| Crystal | Space group | Case | Functional | Remark | Result |
|---|---|---|---|---|---|
| rhombohedral ordered Sn0.8Ge0.2Se0.2Te0.8 | R3m | tellurium-site antimony (SbTe) (site 3 of 4), with 8.33% antimony | r2SCAN | - | theoretical energy separation between the highest filled and lowest empty states 0.000 eV |
| monoclinic Ir1 Pt1 Si2 | P21/m | (010) surface, t_film = 3.6 Å | r2SCAN | doubtful: it includes the strain energy of another functional's geometry | surface energy σ 1.52 J m-2 |
| tetragonal Al1 Co2 Nb1 | P4/mmm | (110) surface, t_film = 5.9 Å | PBE | - | WF 4.29 eV |
| hexagonal ordered W0.5Mo0.5S2 | P-6m2 | molybdenum-site iron (FeMo), 1/4 substitution | PBE | - | theoretical energy separation between the highest filled and lowest empty states 0.000 eV |
| trigonal Ag3 As1 Ca3 P2 | P3 | neutral phosphorus monovacancy (VP) (next to 6 Ag and 3 Ca), 27 atoms per supercell, pure elements as reference | MACE-MPA-0 (machine-learned potential) | - | ΔE_f 1.64 eV |
| MoO2 | - | (100) film, about 9 Å thick, with Se for the outermost O | PW91 | - | WF 4.97 eV |
| orthorhombic Al2 C2 Ti3 Y3 | Cmm2 | - | PBE | - | a 6.415 angstrom; unit cell dimension b 6.417 angstrom; c lattice constant 9.121 angstrom |
| TaNb3N4 | Pmm2 | neutral Ta-on-Nb antisite (site 1 of 3), 32-atom cell | PBEsol | - | average displacement of first-nearest-neighbor atoms away from the defect site -0.009 angstrom; max. displacement of host atoms 0.010 angstrom |
| trigonal As1 Cl1 Ti1 | P3m1 | sheet, 2-layer | HSEsol | - | theoretical minimum direct energy gap 1.250 eV |
| orthorhombic ordered Zn0.5Cd0.5S0.25Se0.25Te0.5 | Pmm2 | - | PBE | - | m_e* 0.07 mₑ |
| tetragonal K1 La1 O6 Ti1 Zr1 | I-4 | - | PBEsol | doubtful: the cell and its end members may not have kept one structure | alloy formation enthalpy from the I-42m parent compounds KLaZr2O6 and KLaTi2O6 9.932 meV per atom |
| trigonal Se4 Sn1 Ti1 | P3m1 | tin-site chromium (CrSn), 1/4 substitution | HSE06 | doubtful: the moment doesn't fit the electron count, so bands are partly filled on this k-mesh | theoretical widest DOS gap near the Fermi level E_F 0.228 eV; theoretical energy separation between the highest filled and lowest empty states 0.000 eV; net spin magnetization integrated over the cell 2.5 μ_B; largest single-site spin moment (m_max) 3.111 μ_B |
| cubic InN | - | - | PBE | - | largest normal-mode wavenumber at the simulation cell's Brillouin-zone center 541.3 1/cm |
| SnGe2STe2 | Cm | - | AM05 | - | theoretical minimum direct energy gap 0.576 eV |
| orthorhombic F2 O2 W1 | Cmcm | sheet, 1L | LDA | - | EA 6.60 eV |
| 3R-CuInO2 | - | (11-20) surface, t_film = 5.0 Å | PBE | - | ionization potential 4.69 eV |